First-principles data

| Crystal | Space group | Case | Functional | Remark | Result |
|---|---|---|---|---|---|
| isolated Mo adatom on Mo(110) with 0.25 ML of Zr substituted into the surface layer | - | - | r²SCAN+rVV10 | the added element's arrangement is assumed | nearest Mo neighbor distance at the minimum-energy binding site 2.45 Å; height above the topmost atom of the clean surface at the most stable adsorption site 1.48 Å; Bader charge in the most favourable adsorption site -0.29 e; magnitude of the adatom's Hirshfeld magnetic moment (spin only) at the lowest-energy site 0.00 μ_B |
| InGaZnO4 (R3m) doped with antimony to 7.7×10²⁰ atoms/cm³ (6.25% of the zinc sites) | - | gallium and zinc occupying different crystal layers, neutral dopant superlattice, r2SCAN cell parameters of the undoped host, site symmetry m (Cs), SOC excluded | LAK on r²SCAN geometries | the same calculation in HSE06 missed its lab check; the Fermi level is uncertain | EF − EV 3.092 eV; doping-induced increase in optical bandgap 1.122 eV |
| gas-phase dissociation BMe2I → BMe2 + I | - | - | B2GP-PLYP-D3(BJ)//ωB97X-D3(BJ) | not checked against measurements | bond dissociation energy D_0 3.66 eV |
| 4H-silicon carbide | - | Al–C complex (Al_Si–C_i), 4H polytype, charge 0, spin 1/2, on the quasi-cubic site of Si, about Cs symmetry, nucleus: Si with 4 C at 1.80 to 1.86 Å, 1.8 Å from the atom with the most spin, mean of 2 alike | PBEsol on HSE06 geometries | - | Voronoi spin population of the atom 0.050 electrons |
| O at the (10-11)[1-210] symmetric tilt grain boundary in hcp Ru | - | one solute atom per 0.66 nm² | GGA-PBEsol | the same calculation in r2SCAN missed its lab check | ΔE_seg for the lowest-energy segregation site, bulk Ru interstitial reference (negative = attractive) -0.88 eV |
| amorphous InGaZnO4 (cooled at 3 K/ps) | - | O atom (bonded to 2 In and 2 Zn; 3.64 Å from the defect) at an O vacancy holding one H (charge +1; as H on metal; the missing O was bonded to 1 Ga and 2 Zn; nearest metals Ga at 1.5 Å, Zn at 2.0 Å, Zn at 2.6 Å, Ga at 2.9 Å and Ga at 2.9 Å) | LAK on r²SCAN geometries | such values missed their lab check; a learned potential made the glass; includes a lasting rearrangement of the glass | ¹⁷O quadrupole coupling constant (C_Q) -1.96 MHz |
| TiSi2 | Fddd | free-standing 0.58 nm diameter [100] nanowire, with a the shortest axis and c the longest, 9 atoms per repeat, as Ti3Si6 | RPBE on rescaled r²SCAN geometries | partly reconstructed from the ideal cut | smeared DOS at EF (Fermi level inside the gap) 0.0547 states/(eV atom) |
| BHOC(CF3)(CHC(CF3)(O))/Cu(111) | - | - | optB88-vdW//rev-vdW-DF2 | the same calculation in rev-vdW-DF2 missed its lab check | formation energy with respect to gaseous BH3, H2O, CH4, HF and H2 7.96 eV |